Calculated properties

DFT (PBEsol) predicts that the (0 1 0) surface plane of PtGeO₃ (No. 9) (slab thickness = 11.7 Å) has an IP of 5.83 eV.
DFT (PBE) gives Co₃Ni₃Sb₂ (No. 99) (remark: doubtful: the average over energy may be far from the value at the Fermi level itself, and can even change the other way) a spin polarization near the Fermi level of -11.78 %.
hybrid DFT (HSE06) gives the (10-10) surface plane of Mg₂ZnO₃ (No. 164) (slab thickness = 10.4 Å) an IP of 4.91 eV.
MACE-MPA-0+D3(BJ) (machine-learned potential) predicts that the (1 1 0) surface plane of NbP (No. 109) (slab thickness = 4.7 Å) has a surface energy per unit area of 2.52 J/m2.
hybrid DFT (HSE06) predicts that the (11-20) surface of ilmenite NaSbO3 (R-3) (8.0 Å film) has a computed bandgap energy of 3.63 eV. Experimentally, bulk NaSbO3 (ilmenite, R-3) has a band gap of 3.6 eV.
DFT (PBEsol) gives Pb substituting for Cd in LiCdC12 (P6/mmm) (1 in 4) a unit-cell parameter a of 4.283 Å, a c lattice constant of 10.28 Å and a ΔV/V (per-atom volumes) of -3.572 %.
MACE-MPA-0 (machine-learned potential) predicts that In2GaPAs2 (P3m1) has a heat of formation of -0.26 eV per atom.
MACE-MPA-0 (machine-learned potential) gives the (11-20) surface of GaAlAsSb (R3m) (8.3 Å film) a surface energy per unit area of 0.48 J/m2.
DFT (PBEsol) gives Zn₂HfGeO₆ (No. 146) (remark: doubtful) a directionally averaged hole effective mass (harmonic mean) of 3.413 m_0.
DFT-LDA gives Hf3CN2 (P-3m1) a density of states within about 0.2 eV of the Fermi energy of 0.264 states/eV per atom.
DFT-LDA predicts that Cr₃Se₄ (No. 12) has a density of states within about 0.2 eV of the Fermi energy of 0.438 states/eV per atom, a spin polarization near the Fermi level of 15.98 % and a largest local spin magnetic moment μ_spin of 3.074 μ_B. Experimentally, it has an ordered moment of 4 μB (for Cr, 4.2 K, Cr I site).
DFT (r2SCAN) predicts that Sn₂GeSi₅ (No. 38) has a density of 3.942 g/cm^3, an average nearest-neighbour interatomic distance of 2.425 Å, a unit-cell parameter a of 4.046 Å, a b of 8.140 Å, a c lattice constant of 11.53 Å and a mean interatomic distance between germanium and its 4 nearest neighbouring atoms of 2.488 Å.
MACE-MPA-0 (machine-learned potential) predicts that BaSrZnTeO₆ (No. 216) has a bulk modulus B of 108 GPa.
DFT (PBE) gives Pb substituting for Ga in In3GaO6 (R3) (1 in 4) a unit-cell parameter a of 5.518 Å, a c lattice constant of 14.61 Å, a mean dopant-site bond length (CN = 6) of 2.281 Å and a ΔV/V (per-atom volumes) of 3.535 %.
DFT (r2SCAN) gives Zr₆FeTe₂ (No. 157) a density of states within about 0.4 eV of the Fermi energy of 0.789 states/eV per atom.
DFT (PBE) predicts that Ge₅C₃ (No. 215) has an arithmetic mean of the Voigt and Reuss shear moduli of 92.95 GPa, an E_VRH of 223.2 GPa, a highest zone-center phonon frequency of the computed cell of 590.2 1/cm, a mixing energy relative to C and Ge in the Fd-3m structure of 602.8 meV per atom, a Poisson's ratio (Hill) of 0.201 and a calculated Vickers hardness (empirical relation) of 14.04 GPa.
DFT (PBEsol) gives a neutral vacant cerium site (Va_Ce) in CeNiAs (No. 194) (supercell size: 24 atoms) an average nearest-neighbor outward relaxation at the defect site of 0.005 Å and a maximum atomic displacement in the host lattice of 0.073 Å.
DFT (PBEsol) predicts that substitutional carbon on the nitrogen site (C_N) (site 2 of 5) in YSc₃AlN₅ (No. 44) (doped with 10% carbon) has a unit-cell parameter a of 3.179 Å, a b of 4.518 Å, a c lattice constant of 15.96 Å, a mean dopant-site bond length (CN = 6) of 2.295 Å and a ΔV/V (per-atom volumes) of 0.851 %.
WC gives a (100)-oriented film of Te (≈11-Å-thick layer) (remark: doubtful) a density of states within about 0.2 eV of the Fermi energy of 0.505 states/eV per atom.
DFT (PBE) predicts that the (111) surface of L12 ScIn3 (Pm-3m) (5.1 Å film) has a vacuum work function of 3.78 eV.
DFT (PBEsol) predicts that Zr₂TiNiSi₄ (No. 6) has a unit-cell parameter a of 5.058 Å, a b of 3.671 Å, a c lattice constant of 6.827 Å and a cell angle beta (conventional cell) of 100.3 degrees.
DFT (PBEsol) gives the (10-10) surface plane of wurtzite InP (No. 186) (slab thickness = 14.6 Å) an IP of 5.13 eV. In the lab, InP (F-43m) shows an ionisation energy of 5.7 eV (photoemission threshold).
DFT (PBE) gives the (0 0 1) surface plane of B1 ScSb (slab thickness = 8.8 Å) a surface energy per unit area of 0.54 J/m2.
HSE06@PBE predicts that Cd₃Zn₂S₅ (No. 8) has a computed lowest direct bandgap of 2.397 eV.